Calculated properties

According to SevenNet-0 (machine-learned potential), In2HfMnSi2 [P-3m1] (remark: without LO-TO splitting) has a maximum zone-center phonon frequency (no LO-TO splitting) of 175 cm-1.
According to PET-MAD-S 1.6 (machine-learned potential), Pd has a bulk modulus B_0 of 174 GPa. Experiment gives it a bulk modulus of 187 GPa (fcc, 298 K, annealed).
According to GGA-PBE, DyNi2Al3 [P6/mmm] has an a-axis length of 9.007 Å and a lattice parameter c of 4.065 Å. As measured, it has a = 8.92, c = 3.936 Å (HoNi2.6Ga2.4 type).
According to revTPSS, Ti2ZrN3 [I4/mmm] (keeping the Hf2ZrN3 lattice) has an electronic density of states near the Fermi level (within about 0.2 eV) of 0.430 states/eV per atom.
At the SevenNet-0 (machine-learned potential) level, ordered MgS0.5Te0.5 [P3m1] shows a heat of formation of -1.1 eV atom⁻¹.
According to GGA-PBE, ordered NiGe0.5Si0.5 [Pmc21] (keeping the Pt2GeSi lattice) has a calculated band gap E_g of 0.0 eV.
At the GW (G0W0 from PBEsol) level, ordered In0.5Al0.5P0.5Sb0.5 [Pmm2] shows a calculated direct gap E_g,dir of 0.592 eV.
According to GGA-PBE, ordered Sn0.75Si0.25C [P-43m] has a total (electronic + ionic) dielectric constant of 14.
According to PBEsol+D3, MgCd2PbO4 [Amm2] (remark: doubtful: it includes the strain energy of another functional's geometry) has a heat of formation of -1.3 eV atom⁻¹.
According to GGA-PBEsol, SnCu3O4 [P3m1] (remark: doubtful) has a heat of formation of -0.6 eV atom⁻¹.
According to LAK, A15 Nb3Pt [Pm-3n] (at 4 GPa) has an electronic density of states near the Fermi level (within about 0.2 eV) of 1.197 states/eV per atom.
At the PET-OMAD-S+D3(BJ) (machine-learned potential) level, ordered Sn0.5Si0.5O2 [P2] shows an atomic volume of 13 Å³ per atom.
At the GGA-PBEsol level, CuMgSe2 [R3m] (-2% uniaxial strain along [0001]) shows an atomic volume of 23 Å³ per atom.
According to GGA-PBEsol, PdCoNi6 [R-3m] (at 5 GPa) has a magnetization M of 0.7 μB per atom.
According to GFN1-xTB (tight binding), ordered Ga0.75Al0.25As [Pm] (+2% (001) biaxial strain) has a total energy per atom referenced to zero strain of 6.711 meV per atom and an average of the two in-plane principal stresses (tension taken as positive) of 2.199 GPa.
According to SevenNet-0 (machine-learned potential), ordered GaP0.25As0.25Sb0.5 [Cm] (-0.8% (001) biaxial strain) has a total energy per atom referenced to zero strain of 0.698 meV per atom and an average of the two in-plane principal stresses (tension taken as positive) of -0.553 GPa.